First-principles data

Q: What does HSE06 give for Sr₂CdAl₇ (P-4m2)?
A: The average DOS within approximately ±0.2 eV of the Fermi level is 0.173 states/eV per atom.